Calculated properties

crystal, symmetry, system, functional, result
orthorhombic Sc3Co2Ga9, Immm, -, r2SCAN meta-GGA, modulus of rigidity 70 GPa; E-modulus 172 GPa
cubic Mg4Ag3Al, Im-3m, -, r2SCAN meta-GGA, heat of formation -0.1 eV atom⁻¹
Li2CdGeS4, Pmn21, -, r²SCAN+rVV10, splitting between the lowest and next conduction bands at the conduction band minimum 0.57 eV; smallest separation ΔE_min to the next band for near-edge hole states 0.02 eV; m_h* along the lightest direction 0.73 m₀; hole effective mass in the heaviest direction 4.27 m₀; splitting between the spin-up and spin-down valence band maxima 0.00 eV; VB1–VB2 splitting at the VBM 0.09 eV
orthorhombic ScHfGe4, Amm2, "face: (1 0 0), rich: Ge", r2SCAN meta-GGA, "surface formation energy of the most stable termination of the (100) facet at the upper limit of the germanium chemical potential 1.17 J/m²; (100) work function (most stable termination, Ge-rich limit) 4.16 eV"